DFT results

With LDA (VWN), we obtain for ordered W0.5Mo0.5O3 (Fm-3m, No. 225) (under biaxial strain of +3% in the (001) plane) (remark: doubtful: the gap is so narrow that the bands may be crossed or inverted) a theoretical band gap E_g of 0.08 eV.
With HSEsol, we obtain for P2SiZn (I-42d, No. 122) (lattice fixed to that of ZnGeP2) a theoretical band gap E_g of 2.18 eV. Experiment gives unstrained P2SiZn (chalcopyrite, I-42d) a band gap of 2.17 eV.